Calculated properties

compound  space group  functional  formation energy [eV/atom]
SrCaSn2Te4  P2/m  DFT-PBEsol  -0.94
TaNb2RuN4  Pmm2  hybrid DFT (HSE06)  -0.75